First-principles data

formula	system	functional	remark	isotropic ²⁷Al hyperfine coupling a [MHz]	axial ²⁷Al hyperfine coupling b (A∥ = a + 2b) [MHz]
alpha-Al2O3	gallium–vacancy defect pair (Ga_Al–V_Al), charge -2, spin 1/2, about C1 symmetry, nucleus: Al with 6 O at 1.83 to 2.00 Å, 2.0 Å from the atom with the most spin	HSE	the isotropic part lacks core polarization	-11.5	0.97
AlN	germanium–titanium defect pair (Ge_Al–Ti_Al), charge -1, spin 1/2, about Cs symmetry, nucleus: Al with 4 N at 1.88 to 1.90 Å, 3.05 Å from the atom with the most spin, mean of 2 alike	DD-PBE0 on HSE06 geometries	the isotropic part lacks core polarization	10.9	-0.42